- triclinic K13Fe4O17 [No. 2]: r²SCAN+U mass per unit volume 2.79 g cm⁻³, energy above the lowest-energy combination of other phases 30 meV per atom
- monoclinic NdMoBO6 [No. 4]: r²SCAN+rVV10 formation energy from the elements -2.83 eV per atom
- monoclinic LiScSi2O6 [No. 15]: HSE06 hybrid DFT calculated bandgap energy 7.07 eV
- triclinic Li5Cu2O7(O2)3 [No. 1]: DFT (PBE) max. atomic moment 0.41 μ_B, μ0M 0.05 T, magnitude of the spin polarization at the Fermi level 3 %, energy of the lowest non-ferromagnetic order relative to the ferromagnetic state -2 meV per magnetic atom
- rhombohedral NaGd3As2S2 [No. 166]: r²SCAN+rVV10 calculated smallest valence-to-conduction band separation at the same k-point 1.13 eV
- rhombohedral Y7CoI12 [No. 148]: r²SCAN+U+rVV10 average volume per atom 36.3 Å3/atom
- BaZn2 [Imma], compare: mixture: DFT-LDA volume in the local-density approximation 23.13 Å3/atom, E_f (LDA) -0.195 eV per atom
- rhombohedral Li5CdGeBi [No. 160]: HSE06 hybrid DFT calculated bandgap energy 0.22 eV
- triclinic AuClF [No. 2]: r²SCAN+rVV10 calculated bandgap energy 0.79 eV
- LaScOS2 [P21/m]: HSE06 hybrid DFT calculated bandgap energy 2.77 eV
- orthorhombic CaY2ThTe6 [No. 26]: r²SCAN+rVV10 mass per unit volume 6.45 g cm⁻³, energy above the lowest-energy combination of other phases 32 meV per atom, cohesive energy Ec 4.85 eV per atom
- hexagonal CsCoF3 [No. 194], transition: Curie: r²SCAN+U fit to orders Curie–Weiss temperature ΘCW from exchange parameters fitted to magnetic orderings 25 K [experimental value: CsCoF3 (R-3m): Curie-Weiss temperature = -60 K]
- Na2TiN2 [P42/mcm]: HSEsol calculated bandgap energy 3.01 eV
- orthorhombic Ba2SrSb2 [No. 62]: r2SCAN meta-GGA net magnetic moment μ 0.00 μB/atom
- rhombohedral Mg4Mn3Ni6Sb7 [No. 146]: r2SCAN meta-GGA net magnetic moment μ 0.60 μB/atom
- Cs2Pt3S4 [Fmmm]: HSE06 hybrid DFT calculated bandgap energy 2.65 eV
- TiTcS2Br2 [P-1]: r²SCAN+rVV10 mass per unit volume 4.83 g cm⁻³, energy above the lowest-energy combination of other phases 60 meV per atom, cohesive energy Ec 4.56 eV per atom
- orthorhombic UVB4 [No. 55]: r2SCAN meta-GGA (remark: the magnetic order is undecided) net magnetic moment μ 0.33 μB/atom
- trigonal Ni2Cr2O7 [No. 162]: r²SCAN+rVV10 net magnetic moment μ 0.00 μB/atom
- cubic calcium dioxide [No. 205]: DD-r²SCANH offset of the lowest direct gap above the band gap computed with DD-r²SCANH 0.00 eV
- spinel CdFe2O4 [Fd-3m]: DFT (PBE) mass per unit volume 5.66 g cm⁻³, energy above the lowest-energy combination of other phases 61 meV per atom, cohesive energy Ec 4.43 eV per atom [experimental value: density = 5.76 g/cm³ (spinel, X-ray density)]
- karrooite (magnesium dititanate) [No. 63]: HSE06 hybrid DFT calculated bandgap energy 4.48 eV [experimental value: band gap = 3.6 eV (298 K)]
- Ni(CN)Cl [Cmce]: r2SCAN meta-GGA mass per unit volume 3.17 g cm⁻³, energy above the lowest-energy combination of other phases 281 meV per atom, cohesive energy Ec 4.71 eV per atom
- monoclinic dilithium carbonate: r²SCAN+rVV10 mass per unit volume 2.11 g cm⁻³, cohesive energy Ec 5.29 eV per atom [experimental value: density = 2.11 g/cm³ (monoclinic)]